First-principles data

Calculations on SiMe2Cl2 adsorbed on fluorinated monoclinic HfO2(-111), with 18.3 F per nm² (coverage 0.76 per nm², intact) with r2SCAN+rVV10 (remark: not checked against measurements; the surface is metastable, as it has a lower form) yield an adsorption energy (negative if bound) of -0.58 eV.

Calculations on AlMe2Cl adsorbed on hydroxylated monoclinic ZrO2(-111), with 4.5 bridging OH per nm² (coverage 0.75 per nm², intact) with r2SCAN+rVV10 (remark: not checked against measurements; partly dissociated, with a bond stretched by over 18%; counts from the monomer, though the vapour can be largely dimers; a bond of the surface opens) yield an adsorption energy (negative if bound) of -2.84 eV.

With r2SCAN+rVV10//rev-vdW-DF2, we obtain for CH3F adsorbed on Si-terminated PtSi(011) (axes b < a < c) (remark: the same calculation in rev-vdW-DF2 missed its lab check) an adsorption energy (negative if bound) of -0.24 eV and a formation energy (against CH4(g), HF(g) and H2(g)) of 0.96 eV.

With HSE06-D3//r2SCAN+rVV10, we obtain for SiMe4 adsorbed on α-quartz SiO2(0001) with 9.7 geminal silanols per nm² (coverage 0.70 per nm², intact) (remark: the same calculation in r2SCAN+rVV10 missed its lab check) an adsorption energy (negative if bound) of -0.35 eV.

With optB88-vdW//rev-vdW-DF2, we obtain for O3 adsorbed on Ru(0001) precovered with 1.9 (EtCp) per nm² (1.59 nm² cell) (remark: the same calculation in rev-vdW-DF2 missed its lab check on clean surfaces; includes a transfer of charge that depends on the cell, and is probably overstated; an adsorbed state may be short-lived; only a state on top of the layer, and a chemisorbed one may have been missed; it may split as it lands) an adsorption energy (negative if bound) of -1.21 eV.

Calculations on atomic F adsorbed on Ir(111) precovered with 16.5 Si per nm² (1.03 nm² cell) with optB88-vdW//rev-vdW-DF2 (remark: the same calculation in rev-vdW-DF2 missed its lab check on clean surfaces; the layer has a lower arrangement that the search missed; the layer is metastable) yield an adsorption energy (negative if bound) of -5.59 eV and a change in adsorption energy from the clean surface (positive if weaker) of -1.97 eV.

Calculations on AlMe2Cl adsorbed on the bare Cu(110) surface (coverage 0.93 per nm², intact) with rev-vdW-DF2 (remark: the same calculation in r2SCAN+rVV10 missed its lab check; counts from the monomer, though the vapour can be largely dimers) yield an adsorption energy (negative if bound) of -1.51 eV.

With rev-vdW-DF2//r2SCAN+rVV10, we obtain for TaF5 adsorbed on a β-Si3N4(0001) surface terminated with 6.0 NH2 nm⁻² and 6.0 NH nm⁻² (coverage 0.67 per nm², intact) (remark: not checked against measurements; counts from the monomer, though the vapour can be largely dimers) an adsorption energy (negative if bound) of -1.66 eV.

With RPBE//rev-vdW-DF2, we obtain for CH2CHCCH adsorbed on Si-terminated IrSi(011) (axes b < a < c) (remark: the same calculation in rev-vdW-DF2 missed its lab check) an adsorption energy (negative if bound) of -1.66 eV and a formation energy (against CH4(g) and H2(g)) of 5.46 eV.

Calculations on cyclo[C(CH2CH3)CH2CH2CH2CH] adsorbate on the Si-terminated (111) surface of NiSi2 with RPBE//rev-vdW-DF2 (remark: the same calculation in rev-vdW-DF2 missed its lab check) yield an adsorption energy (negative if bound) of 0.23 eV and a formation energy (against CH4(g) and H2(g)) of 7.03 eV.

With optB88-vdW//rev-vdW-DF2, we obtain for CH2F2 on Rh(111) (remark: the same calculation in rev-vdW-DF2 missed its lab check) an adsorption energy (negative if bound) of -0.29 eV and a formation energy (against HF(g), CH4(g) and H2(g)) of 1.36 eV.

With rev-vdW-DF2//r2SCAN+rVV10, we obtain for Si2Cl6/H/Si0.5Ge0.5(100)-(2×1) with 1 ML H, i.e. one H per surface dimer atom (coverage 0.82 per nm², intact) (remark: not checked against measurements; one random arrangement of the alloy) an adsorption energy (negative if bound) of -0.45 eV.

Calculations on MgCp2 adsorbed on AlN(0001), with NH2 on three in four of the top Al atoms and NH3 on the rest (coverage 1.00 per nm², intact) with RPBE-D3//r2SCAN+rVV10 (remark: not checked against measurements; the slab has an unscreened polarization field) yield an adsorption energy (negative if bound) of -0.56 eV.

With rev-vdW-DF2, we obtain for SiH3N(C(CH3)(NCH3))(CH3) adsorbed on Ni/Si-terminated NiSi(010) (axes b < a < c) (remark: this method missed its lab check) an adsorption energy (negative if bound) of -2.10 eV and a formation energy (against CH4(g), NH3(g), SiH4(g) and H2(g)) of 2.17 eV.

With rev-vdW-DF2, we obtain for MoI3 on Mo(321) (remark: this method missed its lab check; a bond is so stretched that an adsorbate may be little more than its pieces; some starts fell apart, so it may be short-lived) an adsorption energy (negative if bound) of -8.31 eV and a formation energy (against Mo(s), HI(g) and H2(g)) of -7.42 eV.

Calculations on P(NMe2)3 adsorbed on hydroxylated α-Al2O3(0001), with 15.3 bridging OH per nm² (coverage 0.73 per nm², intact) with HSE06-D3//r2SCAN+rVV10 (remark: not checked against measurements) yield an adsorption energy (negative if bound) of -1.03 eV.

Calculations on CH4 adsorbed on Ge(100)-(2×1), with one OH and one H on each dimer, and every OH on the same side of the row (coverage 0.78 per nm², intact) with rev-vdW-DF2//r2SCAN+rVV10 (remark: not checked against measurements) yield an adsorption energy (negative if bound) of -0.13 eV.

With HSE06-D3//r2SCAN+rVV10, we obtain for atomic O adsorbed on diamond(111), with one H on each top C atom (coverage 1.14 per nm²) (remark: not checked against measurements; the gap nearly closes, so it's sensitive to the cell and method; at best metastable, as a reacted form is lower in r2SCAN+rVV10) an adsorption energy (negative if bound) of -0.13 eV and an adsorption energy (against half a free O2 molecule) of 2.58 eV.

With rev-vdW-DF2//r2SCAN+rVV10, we obtain for fluorine atom adsorbed on the clean (110) facet of InAs (coverage 0.64 per nm²) (remark: the same calculation in r2SCAN+rVV10 missed its lab check; a self-trapped state could be lower; the gap nearly closes, so it's sensitive to the cell and method) an adsorption energy (negative if bound) of -3.72 eV and an adsorption energy (against half a free F2 molecule) of -2.54 eV.

Calculations on ZrCp(NMe2)3 adsorbed on TiN(111), with a full layer of NH in the places of the next N (coverage 0.68 per nm², intact) with rev-vdW-DF2 (remark: not checked against measurements; an idealized termination) yield an adsorption energy (negative if bound) of -0.74 eV.

Calculations on Mo(CO)6 on unpassivated CoSi2(111), Si-Co-Si trilayer-terminated (coverage 0.91 per nm², intact) with rev-vdW-DF2 (remark: not checked against measurements; at best metastable, as a reacted form is lower in r2SCAN+rVV10) yield an adsorption energy (negative if bound) of -0.32 eV.

Calculations on CH3C(CH3)NH adsorbed on Al-terminated Al3Ta(110) with optB88-vdW//rev-vdW-DF2 (remark: the same calculation in rev-vdW-DF2 missed its lab check) yield an adsorption energy (negative if bound) of -1.30 eV and a formation energy (against CH4(g), NH3(g) and H2(g)) of 1.78 eV.

Calculations on cyclo[CH2CH2CH2CH2CH2CH2] on Si-terminated C54 TiSi2(111) with rev-vdW-DF2 (remark: this method missed its lab check) yield an adsorption energy (negative if bound) of -0.43 eV and a formation energy (against CH4(g) and H2(g)) of 3.38 eV.

Calculations on EtOH adsorbed on bare bixbyite In2O3(111) (coverage 0.56 per nm², intact) with ωB97M-V//r2SCAN+rVV10 yield an adsorption energy (negative if bound) of -1.22 eV.

With rev-vdW-DF2, we obtain for CH3I* on Si-terminated t-WSi2(112) (remark: this method missed its lab check) an adsorption energy (negative if bound) of -0.53 eV and a formation energy (against CH4(g), HI(g) and H2(g)) of 0.13 eV.

With optB88-vdW//rev-vdW-DF2, we obtain for CH3CH2I on W(110) (remark: the same calculation in rev-vdW-DF2 missed its lab check) an adsorption energy (negative if bound) of -1.32 eV and a formation energy (against CH4(g), HI(g) and H2(g)) of -0.12 eV.

With optB88-vdW//rev-vdW-DF2, we obtain for atomic Cl adsorbed on Co/Si-terminated CoSi(100) precovered with 20.5 Co per nm² (1.17 nm² cell) (remark: the same calculation in rev-vdW-DF2 missed its lab check on clean surfaces) an adsorption energy (negative if bound) of -3.91 eV and a change in adsorption energy from the clean surface (positive if weaker) of -0.50 eV.

With RPBE-D3//r2SCAN+rVV10, we obtain for HfF4/hydroxylated anatase TiO2(001), terminal OH density 4.7 nm⁻² (coverage 0.78 per nm², intact) (remark: not checked against measurements; the real surface's reconstruction is left out) an adsorption energy (negative if bound) of -0.75 eV.

With rev-vdW-DF2, we obtain for WF6/Pd(111), clean surface (coverage 0.95 per nm², intact) (remark: the same calculation in r2SCAN+rVV10 missed its lab check) an adsorption energy (negative if bound) of -0.33 eV.

With RPBE//rev-vdW-DF2, we obtain for SiH3N(CH3)2(ads) on hex. MoSi2(10-11) (Si-term.) (remark: the same calculation in rev-vdW-DF2 missed its lab check) an adsorption energy (negative if bound) of 0.27 eV and a formation energy (against CH4(g), NH3(g), SiH4(g) and H2(g)) of 2.40 eV.

Calculations on atomic O adsorbed on fluorinated bixbyite Y2O3(111), with 3.1 bridging F per nm² (coverage 0.52 per nm²) with RPBE-D3//r2SCAN+rVV10 (remark: not checked against measurements) yield an adsorption energy (negative if bound) of -2.75 eV and an adsorption energy (against half a free O2 molecule) of 0.14 eV.

With RPBE-D3//r2SCAN+rVV10, we obtain for NH2 adsorbed on amorphous InGaZnO4 with 6.9 OH per nm² (coverage 0.86 per nm², intact) (remark: not checked against measurements; one small patch, and a learned potential made the glass; the surface is metastable, as it has a lower form; a bond of the surface opens) an adsorption energy (negative if bound) of -0.85 eV.